Formula & Symmetry & Case & Method & Result \\
\hline
Pd₅FeSb & P4/mmm, #123 & - & r2SCAN & density of states within about 0.4 eV of the Fermi energy 0.416 states/eV per atom; highest spin magnetic moment among all atomic sites 3.691 μ_B \\
Sc8P3S4O & R-3m & As substituting for P, 1 in 6 & vdW-DF2 & density of states within about 0.4 eV of the Fermi energy 0.448 states/eV per atom \\
PdV₄Ta₄ & Cm, #8 & - & r2SCAN+SOC & density of states within about 0.4 eV of the Fermi energy 0.987 states/eV per atom \\
SnSi7 & P21/m & neutral Cu interstitial, 32-atom cell & HSE06 & density of states within about 0.4 eV of the Fermi energy 0.128 states/eV per atom \\
ZrHfS₃Te & P3̄m1, #164 & Cl(S) defect (site 3 of 3), sublattice concentration 1/18 & r2SCAN & density of states within about 0.4 eV of the Fermi energy 0.274 states/eV per atom \\
Co₂La & Fd3̄m, #227 & - & OFR2 & density of states within about 0.4 eV of the Fermi energy 1.008 states/eV per atom; spin polarisation near the Fermi level -42.15 %; highest spin magnetic moment among all atomic sites 0.787 μ_B \\
Sn₇Fe₅ & I4mm, #107 & Cd(Sn) defect (site 1 of 3), sublattice concentration 1/21 & r2SCAN+rVV10 & density of states within about 0.4 eV of the Fermi energy 0.505 states/eV per atom; spin polarisation near the Fermi level -17.40 %; net spin magnetisation per cell 35.94 μ_B; highest spin magnetic moment among all atomic sites 2.705 μ_B \\
Ir₃MoZr₄ & I4/mmm, #139 & Ru(Ir) defect (site 2 of 2), sublattice concentration 1/12 & HSE06 & density of states within about 0.4 eV of the Fermi energy 0.317 states/eV per atom \\
Rb2VBr6 & Fm-3m & - & HLE17 & density of states within about 0.4 eV of the Fermi energy 0.688 states/eV per atom; spin polarisation near the Fermi level 75.32 %; highest spin magnetic moment among all atomic sites 1.536 μ_B \\
Mn₂MoB₄ & Immm, #71 & neutral B(Mn) defect, 35-atom simulation cell & r2SCAN & density of states within about 0.4 eV of the Fermi energy 0.353 states/eV per atom; spin polarisation near the Fermi level -3.51 %; net spin magnetisation per cell 18.27 μ_B; highest spin magnetic moment among all atomic sites 2.343 μ_B \\
PtPdGe & P4/nmm, #129 & - & MVS & density of states within about 0.4 eV of the Fermi energy 0.188 states/eV per atom \\
Fe₅Si₃ & P6₃/mcm, #193 & Co(Si) defect, sublattice concentration 1/12 & PBEsol & density of states within about 0.4 eV of the Fermi energy 0.885 states/eV per atom; spin polarisation near the Fermi level -30.56 %; net spin magnetisation per cell 32.82 μ_B; highest spin magnetic moment among all atomic sites 2.179 μ_B \\
Mg14YMn & P-6m2 & Pb substituting for Mg (next to 12 Mg), 1 in 42 & r2SCAN & density of states within about 0.4 eV of the Fermi energy 0.489 states/eV per atom; spin polarisation near the Fermi level -10.77 %; net spin magnetisation per cell 14.04 μ_B; highest spin magnetic moment among all atomic sites 4.184 μ_B \\
CuNb₄Si & P4/mcc, #124 & Au(Cu) defect, sublattice concentration 1/4 & r2SCAN & density of states within about 0.4 eV of the Fermi energy 0.832 states/eV per atom \\
Bi₃Se₄ & R3̄m, #166 & - & BEEF-vdW & density of states within about 0.4 eV of the Fermi energy 0.372 states/eV per atom \\
ZnPd₆Cr & Pmmm, #47 & Ni(Pd) defect (next to 2 Cr, 8 Pd and 2 Zn), sublattice concentration 1/24 & r2SCAN & density of states within about 0.4 eV of the Fermi energy 0.878 states/eV per atom; spin polarisation near the Fermi level -9.63 %; highest spin magnetic moment among all atomic sites 3.469 μ_B \\